Simulation summary

crystal & case & method & remark & a_iso(²⁷Al) [MHz] & ²⁷Al dipolar hyperfine coupling b (A_∥ = a_iso + 2b) [MHz] \\
\hline
w-aluminum nitride & Zn(Al)-Hf(Al) associate, charge -1, spin 1/2, about Cs symmetry, nucleus: Al with 4 N at 1.87 to 1.90 Å, 5.28 Å from the atom with the most spin & DD-PBE0 on HSE06 geometries & rough, as it's sensitive to the k-mesh; the isotropic part lacks core polarization & 20.2 & 0.92 \\